Calculated properties

crystal	space group	case	method	remark	result
GeSb2S4	I-4m2	-	DFT-LDA	-	lowest optical phonon frequency at Γ (imaginary shown as negative) -158.7 cm⁻¹
trigonal ordered Hg$_{0.5}$Zn$_{0.5}$Se	No. 156	on the lattice of HgZnS2	PET-MAD-S 1.6 (machine-learned potential)	without LO-TO splitting	highest phonon wavenumber at q = 0 (without LO–TO splitting) 264 cm⁻¹